formula & symmetry & functional & bulk elastic modulus [GPa] \\
\hline
Li3TaO4 & C2/m & r2SCAN & 97 \\
Au2RuTi2 & I4/mmm & r2SCAN & 185 \\
K2Hf6P3Te6 & P-31m & r2SCAN+rVV10 & 50 \\
K2N2O5 & Pmn21 & r2SCAN & 19 \\
Hf5Y4N10 & Cm & r2SCAN & 198 \\
RbSc10O3 & R3m & r2SCAN & 73 \\
Al4Mn3 & Immm & r2SCAN & 73 \\
ordered Sn0.125Ge0.875Te & R3m & r2SCAN+rVV10 & 36 \\
ordered Sn0.75Ge0.25O2 & P2/m & r2SCAN & 217 \\
Ga3Hf6Ge7Te2 & I-4m2 & r2SCAN+rVV10 & 107 \\
Fe7Zr4Si & R-3m & r2SCAN & 131 \\
C3O6BCl3 & P1 & r2SCAN+rVV10 & 7 \\
SnLa2Te & R-3m & r2SCAN & 49 \\
Hf4C3N & Pm-3m & r2SCAN & 257 \\
Cd7Pt3 & Imm2 & r2SCAN & 82 \\
half-Heusler PtSmSb & - & r2SCAN & 104 \\
Ir4CuB3 & I4/mcm & PBEsol & 284 \\
Al3CuO6 & R3 & r2SCAN & 241 \\
Mg3Sr2Se5 & P2/m & r2SCAN+rVV10 & 41 \\
ScTi4N4 & C2/m & r2SCAN & 220 \\
MnIr3Ga2 & Immm & r2SCAN & 239 \\
Ba3Fe2O5Br2 & I213 & r2SCAN+U+rVV10 & 70 \\
V3Ca3Sr2O13 & P63/m & r2SCAN+U & 82 \\
LuCsO2 & P63/mmc & r2SCAN & 92 \\
TaNbO5 & P-1 & r2SCAN+rVV10 & 133 \\
Nb21Sc6C26 & Fm-3m & LDA & 292 \\
MoNbInO7 & P-3 & r2SCAN+rVV10 & 57 \\
SnIrCo4Sc12 & Immm & r2SCAN & 83 \\
HfBa2Te4 & Pbam & r2SCAN+rVV10 & 35 \\
AgAlO2 & Pna21 & r2SCAN & 122 \\
Ag2Pt4RuNi2 & P-3m1 & r2SCAN & 200 \\
Al2CuLiSe4 & P2221 & r2SCAN+rVV10 & 58 \\